r2SCAN predicts that an excess Ir atom in non-crystalline Al2SiO5 (q = +1, cell-to-cell mean) (remark: not checked against measurements; a learned potential made the glass; a saddle is unconfirmed) has an energy barrier to migrate 10 Å from the most stable site of 2.53 eV.